| compound | space group | case | theory | remark | result |
|---|---|---|---|---|---|
| CuSbSe3Sn (110) | P2_1/m | 10.7 Å thick | SCAN+rVV10 | - | EA 4.05 eV |
| Bi4Ti | C2/c | Zr substituting for Ti, 1 of 6 replaced | r²SCAN | - | substitutional energy -0.13 eV |
| FeCoHfSi2 | I-4m2 | - | r²SCAN | - | a-axis lattice constant 3.765 Å; length of lattice vector c 9.317 Å; ρ 8.786 g/cm^3; average nearest-neighbor distance 2.349 Å; shortest nearest-neighbor distance 2.209 Å |
| C2MoV (10-10) | P-3m1 | 5.0 Å thick | r²SCAN | - | density of states N(E) averaged over approximately EF ± 0.2 eV 0.458 states/eV per atom |
| HfPd2Pt | - | (100)-cut slab, t_film ≈ 10 Å, surface ∥ parent {110}_tet, Cu replacing the outermost Pd | PBEsol | - | work function φ 4.26 eV |
| CuIrMg2O6 | R3 | Ni substituting for Cu, 1 of 4 replaced | r²SCAN | doubtful: the cells may be in different spin or electronic states, so their differences needn't come from the stated change | substitutional energy -2.10 eV |
| Al2Co3Ga2Ir | Pmmm | - | LDA | doubtful: it includes the strain energy of another functional's geometry | formation energy -0.53 eV per atom |
| ordered Mg2Si0.75Ge0.25 | Pm-3m | - | PBEsol | - | calculated band gap 0.00 eV |